Simulation summary

1. K2CdSnS4 (I-42m), (001) surface, 16.8 Å film: hybrid DFT (HSE06) E_vac − E_CBM 5.24 eV
2. tetragonal Pt₂CuIn (I4/mmm, tetragonal), neutral Cu-on-Pt antisite defect, 32-atom cell, chemical potentials of the pure elements: hybrid DFT (HSE06) (remark: doubtful: it includes the strain energy of another functional's geometry) formation enthalpy 0.75 eV
3. triclinic LaPd₈In₂ (P-1, triclinic): AM05 D(E) averaged from about 0.4 eV below to about 0.4 eV above EF 0.430 states/eV per atom
4. orthorhombic LaAl (Cmcm, orthorhombic), Ga incorporated on the Al sublattice (10-fold site), 1-in-16 replacement: DFT (r2SCAN) substitution energy E_sub -0.46 eV